r²SCAN+rVV10+SOC run on monoclinic CaPb₄Se₃S₂ in Cm finished: mixing enthalpy with respect to I4/m CaPb₄S₅ and I4/m CaPb₄Se₅ = 6.595 meV per atom